Computed values

With transition-state theory on optB88-vdW//r2SCAN+rVV10, we obtain for the reaction Hf(NMe2)4 → Hf(NMe2)3* + NMe2* (Hf(NMe2)4 = tetrakis(dimethylamido)hafnium) at a full inhibitor layer of CF3C2H4SH (bound by CF3C2H4SH → C3H4SF3* + ½ H2; 5.7 per nm²) on bare Ru(0001) (1.57 nm² cell, gas at 10 Pa) (remark: not checked against measurements; a surface atom is drawn up, over an unknown barrier; from a constrained structure, not a true saddle; the inhibitors move aside, over an unknown barrier; with estimated vibrations) a decadic logarithm of the rate coefficient in s⁻¹ for reaction out of the adsorbed state at 250 °C of -59.2.
With transition-state theory on r2SCAN+rVV10, we obtain for the reaction MoCp2H2 → C10H11Mo* + H* (by C-H scission; MoCp2H2 = bis(cyclopentadienyl)dihydridomolybdenum) at a full inhibitor layer of acetylacetone (enol) (bound by Hacac → C5H7O2* + ½ H2; 2.7 per nm²) on clean (110) facet of W (1.48 nm² surface unit cell, gas-phase pressure of 10 Pa) (remark: not checked against measurements; the inhibitors move aside, over an unknown barrier; with estimated vibrations) a decadic logarithm of the rate coefficient in s⁻¹ for reaction out of the adsorbed state at 250 °C of -10.1, a log10(k_−1/s⁻¹) for the reverse step at 250 °C of 6.6 and a log10 of the reaction probability at 250 °C of -22.7.
With transition-state theory on ωB97M-V//r2SCAN+rVV10, we obtain for the reaction Ru(C5H5)* + H2 → RuH* + CpH on amorphous Al<sub>2</sub>O<sub>3</sub> at an OH density of 7.2 nm⁻², with the O-Ru(C<sub>5</sub>H<sub>5</sub>)* product of RuCp2 + O-H* → O-Ru(C<sub>5</sub>H<sub>5</sub>)* + CpH (1.11 nm² surface unit cell, gas-phase pressure of 10 Pa) (remark: not checked against measurements; a bond of the adsorbed molecule is much longer than in the gas; a lower path may exist; one patch of a glass that a learned potential made; the slab has a lower form; with estimated vibrations) a decadic logarithm of the rate coefficient in s⁻¹ for reaction out of the adsorbed state at 250 °C of -0.6.
With transition-state theory on ωB97M-V//r2SCAN+rVV10, we obtain for the reaction O-H* + Hf(NEtMe)4 → O-Hf(NEtMe)3* + HNEtMe (Hf(NEtMe)4 = tetrakis(ethylmethylamido)hafnium) at a full inhibitor layer of ethanol (bound by EtOH + OH* → C2H5O* + H2O; 5.9 per nm²) on amorphous HfO<sub>2</sub> with 6.7 OH/nm² (1.19 nm² surface unit cell, gas-phase pressure of 10 Pa) (remark: not checked against measurements; a lower path may exist; crowded by its periodic images; from a constrained structure, not a true saddle; one patch of a glass that a learned potential made; with estimated vibrations) a decadic logarithm of the rate coefficient in s⁻¹ for reaction out of the adsorbed state at 250 °C of -38.6.
Calculations on the reaction HfCl4 → HfCl3* + Cl* at a full inhibitor layer of ethanol (bound by EtOH → C2H5O* + ½ H2; 6.7 per nm²) on clean TiN(100) (1.78 nm² surface unit cell, gas-phase pressure of 10 Pa) with transition-state theory on rev-vdW-DF2//r2SCAN+rVV10 (remark: not checked against measurements; from a constrained structure, not a true saddle; the top is only an upper limit; the top may be a constrained point on the way into the layer; with estimated vibrations) yield a decadic logarithm of the rate coefficient in s⁻¹ for reaction out of the adsorbed state at 250 °C of -2.1, a log10(k_−1/s⁻¹) for the reverse step at 250 °C of -2.4 and a log10 of the reaction probability at 250 °C of -16.6.
Calculations on the reaction O-[C3H9Si]* + Al(iBu)3 → O-Al(iBu)2* + [C3H9Si]iBu (Al(iBu)3 = triisobutylaluminium) at a full inhibitor layer of (dimethylamino)trimethylsilane (bound by SiMe3(NMe2) + H* → SiC3H9* + C2H7N; 2.8 per nm²) on amorphous SiO<sub>2</sub> with 4.1 OH/nm² (1.45 nm² surface unit cell, gas-phase pressure of 10 Pa) with transition-state theory on optB88-vdW//r2SCAN+rVV10 (remark: not checked against measurements; from a constrained structure, not a true saddle; one patch of a glass that a learned potential made; the slab has a lower form; with estimated vibrations) yield a decadic logarithm of the rate coefficient in s⁻¹ for reaction out of the adsorbed state at 250 °C of -9.7.